Computed values

GaN, complex of a nitrogen self-interstitial and a substitutional aluminum impurity at the gallium site (N_i–Al_Ga), global-minimum configuration found for each charge state | HSE (remark: not checked against measurements) | relaxation volume (charge 0) 8.8 Å³ | slope of the formation energy with tensile biaxial strain in the (001) plane (charge 0) -180 meV/% | slope of the formation energy with tensile strain under uniaxial stress along [100] (charge 0, minimum over orientations) -100 meV/% | slope of the formation energy with tensile strain under uniaxial stress along [100] (charge 0, maximum over orientations) -1 meV/%
HfF4(-111), reaction Hf* + F* + Ga(NMe2)3(g) → Hf(NMe2)* + GaF(NMe2)2(g) at a top Hf atom (originally bonded to 6 F), 1.78 nm² cell | rev-vdW-DF2//r²SCAN+rVV10 (remark: not checked against measurements) | reaction energy of the ligand's uptake 0.04 eV
HfCp(NH)Cl3 adsorbed on Hf/N-terminated HfN(100) | rev-vdW-DF2 (remark: this method missed its lab check) | formation energy (against Hf(s), CH4(g), HCl(g), NH3(g) and H2(g)) -4.59 eV
4H-SiC (space group P63mc), Gd on C's site, 4H polytype, quasi-cubic (k) C site, charge +2, 1 unpaired electron, Gd relaxed off the site | r²SCAN | on-site force constant of Gd (softest direction) 8.9 eV/Å² | on-site force constant of Gd (intermediate direction) 20.4 eV/Å² | on-site force constant of Gd (stiffest direction) 41.6 eV/Å²
monoclinic HfO2, complex of a substitutional tungsten impurity at the hafnium site and a substitutional carbon impurity at the oxygen site (WHf–CO), charge -1, spin 1/2, on the O site with 4 Hf at a mean 2.20 Å, about C1 symmetry, nucleus: Hf with 6 O at 2.04 to 2.27 Å and 1 C at 2.26 Å, 3.24 Å from the atom with the most spin | HSE (remark: hardly checked against measurements for such a metal; the isotropic part lacks core polarization) | principal ¹⁷⁷Hf hyperfine value (smallest in size) -12.5 MHz | principal ¹⁷⁷Hf hyperfine value (middle in size) -12.8 MHz | principal ¹⁷⁷Hf hyperfine value (largest in size) -16.0 MHz
(CH3)3CNH2(ad) → CH3C(CH2)(CH3)NH2(ad) + H(ad) on Cp/Ru(0001) (Cp precoverage 1.9 × 10¹⁴ cm⁻²), in-plane cell area 1.59 nm² | rev-vdW-DF2 (remark: this method missed its lab check on clean surfaces' barriers; the clean surface's cell may differ in width) | energy of the transition state less that on the clean surface, both relative to the gas 0.45 eV
amorphous indium gallium zinc oxide with an atomic ratio of In:Ga:Zn = 1:4:1, Ga atom (bonded to 5 O; 3.39 Å from the defect) at an O vacancy (charge +2; the missing O was bonded to 2 Ga and 1 Zn; nearest metals Ga at 2.1 Å, Ga at 2.4 Å, Ga at 2.8 Å, Ga at 3.0 Å and Zn at 3.2 Å) | r²SCAN (remark: not checked against measurements; a learned potential made the glass; without the cell's charged background, about 0.2 eV higher per unit of positive charge; with the core hole its sign may differ) | initial-state Ga 1s binding-energy shift (relative to its element's mean in the defect-free film) 0.15 eV | initial-state Ga 1s binding-energy shift (relative to the same atom without the defect) 0.10 eV
bare Ge(100), with buckled dimers (p(2×2)), Ta atom (in C8H24N4Ta; bonded to 4 N, and to Ge of the surface) of the adsorbed product of the step Ta(NMe2)5 → Ta(NMe2)4* + NMe2*, coverage 0.78 per nm² | r²SCAN+rVV10 (remark: the product may have lower forms) | shortest bond length Ta-N 1.96 Å | longest bond length Ta-N 2.14 Å | bond length Ta-Ge (to the surface) 2.78 Å | height above the adsorbate-free surface's top heavy atom 2.2 Å
XeF2 on the fluorinated (111) surface of bixbyite Y2O3 carrying 3.1 bridging F atoms per nm², molecular adsorption, coverage 0.52 nm⁻² | r²SCAN+rVV10 (remark: not checked against measurements; at best metastable, as a reacted form is lower in r2SCAN+rVV10) | adsorption energy (negative if bound) -0.78 eV
ordered Ga0.125Al0.875N (space group Cm), substitutional lithium impurity at the aluminum site (LiAl), chemically ordered alloy, 2a site, 4 N neighbors, mean bond length 1.90 Å | HSE (remark: a lower state may be missing) | zero phonon line (electron capture at charge -1) 3.49 eV | relaxation energy (electron capture at charge -1) 0.80 eV | mean phonon energy (electron capture at charge -1) 76 meV | lower bound on the Huang Rhys factor (electron capture at charge -1) 10.5 | classical barrier to nonradiative capture (electron capture at charge -1) 2.27 eV | emission peak if radiative (electron capture at charge -1) 2.69 eV
Ti5Si3 (space group P63/mcm), cleavage on the (0001) plane, Mn5Si3-type structure, cut between atomic planes 1.28 Å apart, with Ti outermost on one side and Ti and Si on the other | r²SCAN (remark: r2SCAN probably overstates the clean faces' magnetism) | largest atomic magnetic moment (at a rigid opening of 0.45 Å) 0.37 μB | largest atomic magnetic moment (at a rigid opening of 0.6 Å) 0.42 μB | largest atomic magnetic moment (at a rigid opening of 0.65 Å) 0.44 μB | largest atomic magnetic moment (at a rigid opening of 0.8 Å) 0.50 μB | largest atomic magnetic moment (at a rigid opening of 1.05 Å) 0.77 μB | largest atomic magnetic moment (at a rigid opening of 1.4 Å) 0.97 μB
amorphous In-Zn-O with In:Zn = 1:1, O atom (bonded to 2 In and 2 Zn at 1.95 to 2.18 Å), quenched structure 6, no defects | r²SCAN (remark: such values missed their lab check; a learned potential made the glass) | quadrupole coupling C_Q of ¹⁷O 2.31 MHz | field-gradient asymmetry η 0.50
Si(110), with one H on each top Si atom, etch step H2O2(g) → H2O (near the surface, with no covalent bond to it) + O (on the site's own Si and its neighbour Si), with the surface's Si-Si parted (the first reaction of H2O2 near the Si-Si back bond of (*Si)(*SiH)2SiF), 1.25 nm² cell | rev-vdW-DF2//r²SCAN+rVV10 (remark: not checked against measurements) | adsorption energy before reaction (negative if bound) -0.26 eV | reaction energy (from the separated reactants to the product) -4.75 eV
Si nitride Si-N scission by H3PO4 (Si(NH2)2(OH)-NHSiH3 cluster, aqueous phase), with 1 more explicit water and 1 M etchant, adduct-forming associative path | PBE0-D3(BJ)/SMD//B3LYP-D4 (remark: this method missed its lab check) | Gibbs energy of the reactant complex relative to the separated reactants (25 °C) -34.7 kJ/mol | Gibbs energy of the first intermediate relative to the separated reactants (adduct, 25 °C) -70.2 kJ/mol | Gibbs energy of the second transition state relative to the separated reactants (2 H transfers, 25 °C) -41.0 kJ/mol | Gibbs energy of the second intermediate relative to the separated reactants (adduct, 25 °C) -49.9 kJ/mol | Gibbs energy of the third transition state relative to the separated reactants (H transfer, 25 °C) -37.1 kJ/mol | Gibbs energy of the third intermediate relative to the separated reactants (adduct, 25 °C) -52.0 kJ/mol
CH2OH(a) → HCHO(a) + H(a) on the Al-terminated (10-11) face of Ni2Al3 | RPBE//rev-vdW-DF2 (remark: not checked against measurements) | reaction energy (each species adsorbed separately) -0.80 eV
amorphous Ga-Zn-O with Ga:Zn = 2:1, O atom (of a hydroxyl; neighbours Zn at 1.91 Å (which has 4 O), Zn at 1.95 Å (4 O), Zn at 2.07 Å (4 O); H at 1.017 Å; 1.02 Å from the defect) at interstitial H (charge +1; as a hydroxyl; nearest metals Zn at 2.2 Å, Zn at 2.4 Å, Zn at 2.5 Å, Ga at 2.7 Å and Zn at 2.9 Å), spectrum broadened by 1 eV, photon energies calibrated using the experimental ZnO peak | r²SCAN with a full core hole (remark: such values missed their lab check; a learned potential made the glass) | onset of the O K-edge absorption (where the cross-section reaches 0.25 Mb) 533.64 eV | centroid of the O K-edge absorption (over 528 to 548 eV) 540.02 eV | peak energy of the O K-edge absorption (1st of 3 peaks) 539.9 eV | peak energy of the O K-edge absorption (2nd of 3 peaks) 543.8 eV | peak energy of the O K-edge absorption (3rd of 3 peaks) 546.5 eV
amorphous In-Ga-O with In:Ga = 3:1, In atom (neighbours O at 2.06, 2.13, 2.14 and 2.32 Å; H at 1.95 Å; nearest metal In at 3.33 Å; 1.95 Å from the defect) at interstitial H (charge -1; as H on metal; nearest metals In at 2.0 Å, In at 2.1 Å, In at 2.1 Å, In at 2.4 Å and In at 4.0 Å) | r²SCAN (remark: such values missed their lab check, which had only other elements; a learned potential made the glass; usually not the lowest form at this charge; the sign means little, as η is near 1) | quadrupole coupling C_Q of ¹¹⁵In -347 MHz | field-gradient asymmetry η 0.90
gaseous Si(OH)3, name: trihydroxosilicon | G0W0@ωB97X-D3(BJ)//ωB97X-D3(BJ) (remark: not checked against measurements) | binding energy of occupied level 1 (counted from the highest, with levels of like energy grouped) 8.4 eV | binding energy of occupied level 2 (counted from the highest, with levels of like energy grouped) 12.6 eV | binding energy of occupied level 3 (counted from the highest, with levels of like energy grouped) 12.9 eV | binding energy of occupied level 4 (counted from the highest, with levels of like energy grouped) 13.2 eV | binding energy of occupied level 5 (counted from the highest, with levels of like energy grouped) 13.8 eV | binding energy of occupied level 6 (counted from the highest, with levels of like energy grouped) 14.0 eV
W (space group Im-3m), Zr on W's site at the ⟨100⟩ edge dislocation, Burgers vector ⟨100⟩, line along ⟨011⟩, glide plane (011), one defect per 8.9 Å of line | GGA-PBEsol (remark: the same calculation in r2SCAN missed its lab check) | binding energy to the dislocation (positive if they attract) 1.46 eV
amorphous In-Ga oxide (In:Ga = 1:5), O atom (bonded to 3 Ga at 1.88 to 2.08 Å), defect-free, quenched sample 5 | HSE06 on r²SCAN geometries (remark: such values missed their lab check; a learned potential made the glass) | quadrupole coupling C_Q of ¹⁷O 4.33 MHz
dissociation of adsorbed IrCl3 into adsorbed IrCl2 and Cl on Zn-precovered Ir(111) (15.5 Zn atoms per nm²), in-plane cell area 1.03 nm² | harmonic transition-state theory on r²SCAN+rVV10//rev-vdW-DF2 (remark: the same calculation in rev-vdW-DF2 missed its lab check on clean surfaces' barriers; it may split as it lands; may be too fast, as any rise to the separated fragments isn't counted) | log10 of the forward rate constant in s⁻¹ (200 °C) 11.5 | log10 of the forward rate constant in s⁻¹ (300 °C) 11.7 | log10 of the forward rate constant in s⁻¹ (400 °C) 11.8
gaseous WMe6, name: hexamethyltungsten | binary-encounter-Bethe (BEB) theory on G0W0 levels//ωB97X-D3(BJ) (remark: not checked against measurements) | electron-impact ionization rate coefficient (Maxwellian electrons, kT = 2 eV) 8.5e-16 m³/s | electron-impact ionization rate coefficient (Maxwellian electrons, kT = 3 eV) 6.6e-15 m³/s | electron-impact ionization rate coefficient (Maxwellian electrons, kT = 5 eV) 4.1e-14 m³/s | electron-impact ionization rate coefficient (Maxwellian electrons, kT = 10 eV) 2e-13 m³/s
amorphous In-Ga-O with In:Ga = 2:1, O atom (bonded to 3 In and 1 Ga at 2.00 to 2.24 Å) (the higher in coupling of 2 such), quenched structure 3, no defects | r²SCAN (remark: such values missed their lab check; a learned potential made the glass) | quadrupole coupling C_Q of ¹⁷O 2.22 MHz | field-gradient asymmetry η 0.42
gas-phase silylation Mo(CH2CHCH2)Cp(CO)2 + Si2Cl6 → Mo(SiCl3)Cp(CO)2 + SiCl3CH2CHCH2 | ωB97X-D3(BJ) | Si-C distance (new bond in the second product) 1.85 Å | Si-C Mayer bond order (new bond in the second product) 1.10 | Hirshfeld charge on the Si in the second product 0.36 e
NH2-terminated α-cristobalite SiO2(101) at 4.9 NH2 nm⁻², etch step (*O)3Si(NH2) + HF(g) + HF(g) → (*O)3SiF + HF(g) + NH3(g) (HF replacing NH2, with a second HF as the proton's relay), simulation cell of 1.63 nm² | r²SCAN+rVV10 (remark: the surface is metastable, as it has a lower form) | length of the new Si-F bond in the product 1.58 Å
β-Si3N4 (space group P6_3/m), complex of an interstitial hydrogen atom and a substitutional magnesium impurity at the silicon site (H_i–Mg_Si), spin-polarized, total moment 1 μB at charge state -2 and 0 μB at charge state -3 | HISS (remark: one charge is never the lowest (negative U); it has rearranged away from the named sites; the pair isn't bound at some charges) | mass-weighted displacement ΔQ between the charge states (-2/-3) 3.03 amu^½ Å | largest displacement of an atom between the charge states (-2/-3) 0.75 Å
hydroxyl-covered hexagonal La2O3(0001) bearing 10.0 OH groups per square nanometer, surface O atom (bonded to H and 2 La, and to Zn of the adsorbate; level with the adsorbate-free surface's top heavy atom; one of 3 alike) beside the adsorbed product of the step O-H* + ZnEt2 → O-ZnEt* + C2H6, 0.83 nm⁻² coverage | r²SCAN ΔSCF on r²SCAN+rVV10 geometries (remark: its lab check passed, but had no case like this; one of several forms of this termination; the surface is metastable, as it has a lower form; the product may have lower forms; a little less sure, as it converged slowly) | core-level O 1s binding energy (from the vacuum level of the adsorbate-free surface, calibrated to one measured line) 534.94 eV
vacant O site in amorphous In–Zn oxide (In:Zn = 2:1), E_F at CBM, ½O2 as reference state, 168-atom structure no. 3 | HSE06 (relaxed in HSE06) (remark: a learned potential made the glass; not checked against measurements; corrected for the glass's own relaxation) | formation energy at the most stable site (charge +2) 1.21 eV
bare TiN(100), N atom (in C4H10N; bonded to H and C, and to Ti of the surface) of the adsorbed product of the step SiH2(NHtBu)2 → SiH2(NHtBu)* + NHtBu*, coverage 0.86 per nm² | RPBE ΔSCF on r²SCAN+rVV10 geometries (remark: its lab check passed, but had no case like this; the program warned about the relaxation's electronic state; the product may have lower forms; the hole is probably overscreened in this small cell) | core-level N 1s binding energy (from the Fermi level, calibrated to one measured line) 397.64 eV | core-level N 1s binding-energy shift (relative to the substrate's own line) 0.42 eV
clean (111) surface of copper, C atom (in CO; bonded to O, and to 3 Cu of the surface; one of 2 alike) of the adsorbed product of the step Co(C5H5)(CO)* → Co(C5H5)* + CO* (earlier: CoCp(CO)2 dissociates at its bond to CO), 1.14 nm⁻² coverage | RPBE ΔSCF on r²SCAN+rVV10 geometries (remark: not checked against measurements; may be in another magnetic state; the product may have lower forms) | core-level C 1s binding-energy shift (relative to C bonded to O and Co in gaseous CoCp(CO)2, after adding the adsorbate-free surface's work function) -2.40 eV
clean (110) surface of tantalum, Al atom (in C2H5Al; bonded to 2 C, and to 2 Ta of the surface) of reacted AlMe3 (split into C2H5Al (on Ta), H (on Ta) and CH3 (on Ta)), 0.81 nm⁻² coverage | r²SCAN ΔSCF on r²SCAN+rVV10 geometries (remark: its lab check passed, but had no case like this; its calibration, in a metal, may not carry over; other products may be lower) | core-level Al 2p3/2 binding energy (from the Fermi level, calibrated to one measured line) 72.31 eV
reaction SiH2I2* → SiHI2* + H* on Ni-terminated δ-Ni2Si(100) (axes b < a < c) precovered with 2.9 CH2CHCH2 per nm², in-plane cell area 1.05 nm² | harmonic transition-state theory on rev-vdW-DF2 (remark: this method missed its lab check on clean surfaces' barriers; the layer rearranges into a higher form than its reference, and a lower one may exist) | log10 of the backward rate constant in s⁻¹ (300 °C, per site at unit coverages) 9.2 | log10 of the reaction probability per collision from the gas (300 °C, if the layer doesn't block it) 0.0